{"formula": "hydroxylated (-111) face of monoclinic-phase HfO2 with singly coordinated OH at 2.3 nm⁻² and bridging OH at 2.3 nm⁻²", "case": "gain peak (mostly the antisymmetric C-H stretch of CH3 bonded to O) in the infrared difference spectrum (after less before, reacting groups only, field normal to the surface, 20 cm-1 line width) of the step O-H* + Hf(OMe)4 → O-Hf(OMe)3* + MeOH, simulation cell of 1.3 nm²", "xc": "r2SCAN+rVV10", "remark": "not checked against measurements; the product may have lower forms", "gain in integrated IR intensity per cell, taken as that of one line of matching height [km/mol]": 13}
{"formula": "gaseous WF(OH)", "case": "name: fluoro(hydroxo)tungsten", "xc": "B2GP-PLYP-D3(BJ)//ωB97X-D3(BJ)", "remark": "the singlet is spin-contaminated, so the true gap is probably about twice this; a ground state's spin is unsure", "singlet–triplet electronic energy gap (ES − ET) [eV]": 0.28}
{"formula": "ruthenium (0001) bearing a complete H adlayer in the fcc positions", "case": "N atom (in C8H25N4Ti, which has no bond to the surface; bonded to 2 C and Ti; one of 3 alike) of reacted Ti(NMe2)4 (turned into C8H25N4Ti (with H from the slab, with no bond to the surface)), surface coverage 0.99 nm⁻²", "xc": "r2SCAN ΔSCF on r2SCAN+rVV10 geometries", "remark": "its lab check passed, but had no case like this; other products may be lower; the hole is probably overscreened in this small cell; a charge-transfer final state, so the main line may lie higher", "EB(N 1s) (EF = 0, calibrated to one experimental line) [eV]": 399.08}
{"formula": "SiO2", "sg": "P3121", "case": "α-quartz structure, in tension along [2-1-10], other stresses relaxed", "xc": "r²SCAN", "bond distance r_Si–O (bond with the largest elongation, ε_tensile = 0%) [Å]": 1.617, "bond distance r_Si–O (bond with the largest elongation, ε_tensile = 1%) [Å]": 1.617, "bond distance r_Si–O (bond with the largest elongation, ε_tensile = 2.5%) [Å]": 1.617, "bond distance r_Si–O (bond with the largest elongation, ε_tensile = 5%) [Å]": 1.620, "bond distance r_Si–O (bond with the largest elongation, ε_tensile = 7.5%) [Å]": 1.625, "bond distance r_Si–O (bond with the largest elongation, ε_tensile = 10%) [Å]": 1.634}
{"formula": "PH adsorbate on the Al/Co-terminated CoAl(110) facet", "xc": "r2SCAN+rVV10//rev-vdW-DF2", "remark": "the same calculation in rev-vdW-DF2 missed its lab check; the slab's lower magnetic state isn't used", "E_f (vs. PH3(g), H2(g)) [eV]": -1.87}
{"formula": "elementary step CHC* + * → C2* + H* on Mo(110)", "xc": "rev-vdW-DF2", "C–H distance in the transition state, breaking bond [Å]": 1.39, "magnitude of the TS imaginary frequency with the slab atoms held fixed [cm^-1]": 918, "transition-state net Bader charge of the adsorbate [e]": -1.45, "ZPE correction to Ea,fwd [eV]": -0.15}
{"formula": "amorphous InGaZnO4 generated with a cooling rate of 3 K/ps", "case": "Zn atom (bonded to 4 O; to 5 O without the defect; 3.33 Å from the defect) at an O vacancy holding two H (charge +2; as one H on metal and a hydroxyl; the missing O was bonded to 1 In, 1 Ga and 2 Zn; nearest metals Ga at 1.9 Å, Zn at 2.1 Å, Zn at 2.5 Å, In at 2.6 Å and Ga at 3.5 Å)", "xc": "LAK on r2SCAN geometries", "remark": "such values missed their lab check; a learned potential made the glass; includes a lasting rearrangement of the glass", "⁶⁷Zn quadrupole coupling constant (C_Q) [MHz]": 25.8}
{"formula": "elementary step CH3CHO* + * → CH3CO* + H* on Cu(111)", "xc": "optB88-vdW//rev-vdW-DF2", "remark": "the same calculation in rev-vdW-DF2 missed its lab check", "Ea from the adsorbed reactant [eV]": 0.88, "Ea,app (from the gas-phase reactant) [eV]": 0.47}
{"formula": "C2H6 adsorbed on bare C54-TiSi2(001)", "case": "coverage 0.64 per nm², intact", "xc": "RPBE", "remark": "not checked against measurements; the thin slab distorts; the surface is metastable, as it has a lower form", "adsorption energy, defined as E(adsorbate/surface) − E(surface) − E(free adsorbate) [eV]": -0.02}
{"formula": "HfSiO4", "sg": "I41/amd", "case": "O vacancy (VO), defect charge of +2", "xc": "r²SCAN", "QTAIM charge of a single Hf atom 2.3 Å away from the defect centre [e]": 2.70, "QTAIM charge of a single O atom 2.3 Å away from the defect centre [e]": -1.49, "QTAIM charge of a single Hf atom 2.4 Å away from the defect centre [e]": 2.73, "QTAIM charge of a single O atom 2.4 Å away from the defect centre [e]": -1.52, "QTAIM charge of a single Si atom 2.5 Å away from the defect centre [e]": 3.16, "mean QTAIM charge q(O) of 4 atoms 2.7 Å from the centre of the defect [e]": -1.48}
{"formula": "C2H4 adsorbed on Al-terminated Al3Ti(110)", "xc": "r2SCAN+rVV10//rev-vdW-DF2", "remark": "the same calculation in rev-vdW-DF2 missed its lab check", "energy of adsorption (negative = exothermic) [eV]": -0.52, "E_f (vs. CH4(g), H2(g)) [eV]": 2.10}
{"formula": "Si-N cleavage reaction in the SiN_x wet etch by aqueous HCl (model cluster Si(NH2)3-NH2)", "case": "3 additional explicit water molecules, 1 M preassociated etchant, direct pathway without adduct formation", "xc": "PBE0-D3(BJ)/SMD//B3LYP-D4", "remark": "this method missed its lab check; the change with temperature is unreliable; a lower path may exist; ωB97M-V's Si-N barriers are far below those from measured etch rates", "log10 of the Eyring rate constant per bond (s⁻¹) at 80 °C and 1 M preassociated etchant": 4.6}
{"formula": "initially unpassivated aluminum (100) surface with chlorine adsorbed to an areal density of 3.1 atoms/nm²", "case": "reaction Cl(g) → Cl(surface), cell area 1.27 nm²", "xc": "RPBE//r2SCAN+rVV10", "remark": "r2SCAN+rVV10 missed its lab check; a rebuilt layer, which a real surface needn't reach", "average reaction energy from zero to this coverage [eV]": -3.25}
{"formula": "the gas-phase reaction TiCp2Me2 + H2 → TiCp2HMe + CH4", "xc": "transition-state theory on ωB97M(2)//ωB97M-V", "remark": "not checked against measurements", "log10 of the pseudo-first-order rate constant in s⁻¹ at 100 Pa of co-reactant and 200 °C": -6.4, "log10 of the pseudo-first-order rate constant in s⁻¹ at 100 Pa of co-reactant and 300 °C": -4.7, "log10 of the pseudo-first-order rate constant in s⁻¹ at 100 Pa of co-reactant and 400 °C": -3.6}
{"formula": "N vacancy at the 180° domain wall on (21-30) in wurtzite AlN", "case": "kinked IDB*, kink spacing 2½ cells, migrating by kink motion, charge state +1, one defect per 123 Å² of wall", "xc": "LDA on r2SCAN+rVV10 geometries", "remark": "not checked against measurements", "Eb of the pristine domain wall (same wall area) [eV]": 1.448}
{"formula": "Gd-substituted AlN in the zinc blende structure, with a Gd cation site fraction of 41.7%", "case": "zero stress, one Al28Gd20N48 special quasirandom structure (SQS)", "xc": "r²SCAN", "remark": "not checked against measurements", "a-axis length [Å]": 4.751}
{"formula": "hydroxylated monoclinic-phase ZrO2 (-111), bridging OH site density 4.5 per nm²", "case": "reaction O-Zr(NEtMe)3* + H2O → O-Zr(NEtMe)2(OH)* + HNEtMe (co-reactant's ligand exchange; following O-H* + Zr(NEtMe)4 → O-Zr(NEtMe)3* + HNEtMe; the grafted Zr is bonded to two O of the surface), surface supercell of 1.33 nm²", "xc": "r2SCAN+rVV10", "remark": "not checked against measurements", "reactant adsorption energy (negative if bound) [eV]": -1.21, "ΔE_rxn from the separated reactants to the separated products [eV]": -0.71, "overall reaction energy at the best site found, separated reactants to separated products [eV]": -0.86, "ΔE_rxn from the separated reactants to the adsorbed products, prior to desorption [eV]": -0.91, "desorption energy of the gaseous product [eV]": 0.20}
{"formula": "amorphous In-Ga-O with In:Ga = 1:5", "case": "Ga atom (neighbours O at 1.82, 1.83, 1.85 and 1.92 Å; nearest metal Ga at 2.80 Å; 2.62 Å from the defect) at interstitial H (charge +1; as a hydroxyl; nearest metals Ga at 2.4 Å, Ga at 2.6 Å, In at 2.7 Å, Ga at 2.9 Å and Ga at 3.6 Å)", "xc": "HSE06 on r2SCAN geometries", "remark": "such values missed their lab check; a learned potential made the glass", "⁷¹Ga NMR quadrupolar coupling parameter C_Q [MHz]": 20.8, "asymmetry parameter η of the electric field gradient tensor": 0.44}
{"formula": "gas-phase reaction NH3 + cyclo[NHSiH2NHSiH2] → NH2SiH2NHSiH2NH2", "case": "second reactant: a molecular model of a silazane ring of two Si; surface modeled: silicon nitride", "xc": "PBE0-D3(BJ)//ωB97X-D3(BJ)", "remark": "not checked against measurements; a structure keeps a stray imaginary mode", "enthalpy of activation at 298 K (singlet pathway, from separated reactants) [kJ/mol]": 48.2}
{"formula": "vacancy-compensated Mg-doped HfO2 in the antipolar Pbca structure, 3.12% Mg on cation sites, 1.56% V_O on O sites", "case": "in-plane cell vectors of the polar phase's (001) plane scaled by -2% biaxial strain, own orientation of lowest energy, one special quasi-random Hf31MgO63 cell", "xc": "HSE06 on r2SCAN+rVV10 geometries", "remark": "not checked against measurements", "energy referenced to the polar Pca21 film [meV per formula unit]": -53.0}
{"formula": "Si36N22C28H54 model of a-SiCN:H at 39 at% H", "case": "reaction Si-N + HF → Si-F + H-N of one molecule with one Si-N bond, for one 1.76 Å Si–N bond chosen for a low-energy transition state, attacked Si bonded to 1 H, 1 N and 2 C, leaving N bonded to 3 Si at 106° and 117° to that bond", "xc": "rev-vdW-DF2 on r2SCAN+rVV10 geometries", "remark": "not checked against measurements; the glass is a bond-switching model", "relative energy ΔE of the reactant complex (free gas + empty glass = 0) [eV]": -0.43}
{"formula": "gaseous MoCl(CO)2", "case": "name: dicarbonylchloromolybdenum", "xc": "B2GP-PLYP-D3(BJ)//ωB97X-D3(BJ)", "remark": "not checked against measurements; a ground state's spin is unsure", "ionization energy without geometry relaxation [eV]": 8.53, "adiabatic IP [eV]": 7.87, "EA (vertical) [eV]": 2.19, "adiabatic electron affinity (AEA) [eV]": 2.69}
{"formula": "otherwise H-covered Si(001)-2×1", "case": "band of the symmetric Si-H stretch of SiH3 bonded to Ge (mixed with the antisymmetric Si-H stretch of SiH3 bonded to Si; 2 modes per cell) at the reacting site after the step Si2H6(g) → SiH3* + SiH3* (at neighbouring atoms of two dimers in one row (bare Si and bare Ge)), 2.4 nm² cell", "xc": "rev-vdW-DF2", "remark": "the product may have lower forms", "intensity-weighted band center in the harmonic approximation [cm^-1]": 2130}
{"formula": "gaseous CdCl2", "case": "name: cadmium dichloride", "xc": "CCSD(T)//ωB97X-D3(BJ)", "ionization energy without geometry relaxation [eV]": 11.45}